Calculated properties

the reaction H2* → 2 H* on Al-terminated θ-CuAl2(001) was studied in rev-vdW-DF2, where its transition-state H–H bond length for the bond being broken equals 1.10 Å, its rigid-slab imaginary frequency at the first-order saddle point, given as a positive number equals 1135 cm-1, its total net Bader charge of the adsorbed species in the TS geometry equals -0.93 e and its ZPE correction to E_a,fwd equals -0.05 eV.
Within rev-vdW-DF2//r²SCAN+rVV10, MoO2Cl2 adsorbed on a full inhibitor layer of phenol (bound by phenol → C6H5O* + ½ H2; 2.6 per nm²), less one molecule per cell, on clean Mo(110) (lateral cell area: 1.54 nm²) (remark: not checked against measurements) is found to have an E_ads of the molecule (negative = bound) of -4.65 eV.
Within ωB97M-V//ωB97X-D3(BJ), the gas-phase reaction e + MnH → Mn⁺ + H + 2e (remark: not checked against measurements; a ground state's spin is unsure) is found to have a thermodynamic threshold energy at 0 K of 9.01 eV.
the O-site N dopant in a-InGaZnO4 (270 K/ps quench) (fourfold oxygen site, bonds of 1.87 and 1.92 Å to Ga, 2.18 Å to In and 2.22 Å to Zn before defect formation) was studied in DD-PBE0 (remark: a learned potential made the glass; not checked against measurements, and a related check on crystals missed; a single hole may be bound too weakly; one site in one model; may include the glass's own relaxation), where its effective correlation energy U equals -0.13 eV.
an isolated pair of neutral O and Tl atoms (lowest electronic state found, relative to the separate atoms) was studied in scalar-relativistic r²SCAN (remark: not checked against measurements), where its pair potential V(r) at r = 0.5 Å equals 1014.9 eV, its pair potential V(r) at r = 0.6 Å equals 563.5 eV and its pair potential V(r) at r = 0.7 Å equals 326.4 eV.
Within r²SCAN on HSE06 geometries, interstitial B in monoclinic HfO2 [P21/c] (charge -2, spin 1/2, about C1 symmetry, nucleus: Hf with 7 O at 2.05 to 2.24 Å, 4.72 Å from the atom with the most spin) (remark: this charge is never the stable one) is found to have an atomic spin population (Voronoi partitioning) of 0.009 electrons.
an isolated neutral K–Ba atom pair (lowest state found, referenced to the free atoms) was studied in scalar-relativistic MP2 (remark: not checked against measurements), where its pair potential V(r) at r = 2.6 Å equals 2.452 eV, its pair potential V(r) at r = 2.8 Å equals 1.826 eV, its pair potential V(r) at r = 3 Å equals 1.393 eV, its pair potential V(r) at r = 3.25 Å equals 0.849 eV, its pair potential V(r) at r = 3.5 Å equals 0.466 eV and its pair potential V(r) at r = 3.75 Å equals 0.238 eV.
Within PBE0-D3(BJ), the gas-phase reaction Zr(iPr)4 → ZrH(iPr)3 + propene (remark: not checked against measurements) is found to have a reaction enthalpy change, ΔH_rxn (298 K) of 110.4 kJ mol⁻¹ and an entropy of reaction at 298 K and 1 bar of 141 J/(mol K).